1. Zr6RuSe (P-1): MACE-MPA-0 (machine-learned potential) Voigt–Reuss–Hill shear modulus 29.70 GPa, VRH Young's modulus 81.53 GPa, Poisson's ratio from the Hill-averaged bulk and shear moduli 0.373, polycrystalline longitudinal elastic wave velocity vl 4.572 km s⁻¹, isotropic aggregate VS 2.060 km s⁻¹, Debye temperature from elastic wave velocities 248.5 K
2. anti-CdCl2-type diyttrium carbide: AM05 electronic DOS in a window of about ±0.2 eV centered on the Fermi energy 0.927 states/eV per atom, average band velocity magnitude at EF 2.286 10⁵ m/s
3. Sc4TaCd5 (P4/mmm): PBEsol atomic volume 20.4 Å³/atom
4. Cr3Si-type triniobium aluminide, under 1.5 GPa pressure: MS1 atomic volume 17.1 Å³/atom
5. neodymium cuprate (I4/mmm): PBEsol+U (remark: doubtful: the run may have ended in a false, metastable or unconverged electronic or spin state) electronic DOS in a window of about ±0.2 eV centered on the Fermi energy 1.199 states/eV per atom, spin polarization P close to the Fermi level 93.34 %
6. Ca3SiO (Imma), +1% uniaxial strain along [010]: r2SCAN ΔE vs. the undeformed cell 0.717 meV per atom, uniaxial stress (tension positive) 1.206 GPa
7. Sn3Si2 (R-3m), +1% biaxial strain in the (0001) plane: PBEsol atomic volume 28.8 Å³/atom
8. α-aluminum: r2SCAN calculated density 2.813 g cm⁻³, mean distance to the closest neighbouring atom 2.824 Å, unit cell dimension a 3.994 Å, minimum Al–neighbor distance d_min 2.824 Å; vs measured: density 2.7 g/cm³ (cubic, 293 K), a = 4.05 Å
9. Sr2Ag2CoO2Se2 (I4/mmm): PBEsol atomic volume 17.4 Å³/atom
10. Ti3ZrBi2P2 (P-3m1), P3m1 configuration, 4% heteroatomic pairs: PET-OMat-S (machine-learned potential) Debye temperature from elastic wave velocities 326.4 K
11. AgCuZnGeTe4 (I-4), (001) in-plane biaxial strain of -1%: PBEsol electronic DOS in a window of about ±0.2 eV centered on the Fermi energy 0.116 states/eV per atom, ΔE vs. the undeformed cell 1.001 meV per atom, average in-plane normal stress (+ tensile, − compressive) -0.562 GPa
12. Y2MgAl (P4/mmm): HSE06 computed band gap Eg 0.00 eV
13. PuGa (Pm-3m): v2-sregTM magnetic moment per atom 2.70 Bohr magnetons per atom
14. Ag5Pt5Sn2 (Pmmm): MS-B86bl electronic DOS in a window of about ±0.4 eV centered on the Fermi energy 0.465 states/eV per atom
15. CoNiCu (P3m1), under 12 GPa pressure: PBEsol atomic volume 10.1 Å³/atom
16. ZrTa6C7 (C2/m), (001) in-plane biaxial strain of +1%: r2SCAN electronic DOS in a window of about ±0.4 eV centered on the Fermi energy 0.287 states/eV per atom, ΔE vs. the undeformed cell 4.584 meV per atom, average in-plane normal stress (+ tensile, − compressive) 6.372 GPa
17. C12H10Cl2ZnN2O4 (P-1): rVV10 atomic volume 10.4 Å³/atom
18. Ag2Cr3NbS8 (R-3m), spins parallel: PBEsol unit cell dimension a 7.233 Å, c-axis length 16.99 Å, calculated density 4.667 g cm⁻³, mean distance to the closest neighbouring atom 2.393 Å
19. HfSn4S4Se6 (P3m1), -1% biaxial strain in the (0001) plane: evGW@r²SCAN computed smallest valence-to-conduction band gap at the same k-point 1.807 eV, median energy of optical transitions 5.788 eV
20. AgAlSe2O8 (C2/m), under 2 GPa pressure: PBEsol (remark: doubtful) hole effective mass (harmonic mean over directions) 4.219 mₑ
21. AlGeTaO6 (P42nm), uniaxial strain ε = +3% along [001]: HSE06 atomic volume 10.1 Å³/atom
22. BaAl4 (I4/mmm), (001) in-plane biaxial strain of +0.75%: LDA electronic DOS in a window of about ±0.2 eV centered on the Fermi energy 0.300 states/eV per atom
23. PtInPb (P4/nmm), on the lattice of PtAlIn: PBEsol electronic DOS in a window of about ±0.2 eV centered on the Fermi energy 0.304 states/eV per atom
24. RbMnS2 (I-4m2), in the RbMnSe2 lattice: SCAN+rVV10 electronic DOS in a window of about ±0.2 eV centered on the Fermi energy 0.568 states/eV per atom, average band velocity magnitude at EF 2.683 10⁵ m/s, spin polarization P close to the Fermi level 100 %, largest atomic spin magnetic moment 3.993 μB
25. V5AgC2 (Immm): HSE06 formation energy -0.31 eV atom⁻¹
26. BaMg2AsBi (P3m1): PBEsol energy per atom referenced to the Cm-ordered phase with 50% unlike pairs 0.012 meV per atom
27. chalcopyrite cadmium tin arsenide: WC atomic volume 27.9 Å³/atom
28. In3Al5P6As2 (R3m): HSE06 computed band gap Eg 1.29 eV
29. Cu2MnHfS4 (I-42m), (010) in-plane biaxial strain of +1%: r2SCAN atomic volume 20.4 Å³/atom
30. AgHg2GaTe4 (I-42m): mBEEF atomic volume 32.6 Å³/atom
31. CoGeOS (P4/nmm): r2SCAN electronic DOS in a window of about ±0.2 eV centered on the Fermi energy 0.460 states/eV per atom
32. HfSi5N8 (I-4), +3% equibiaxial strain in (001), other strain components zero: B3PW91 computed smallest valence-to-conduction band gap at the same k-point 4.806 eV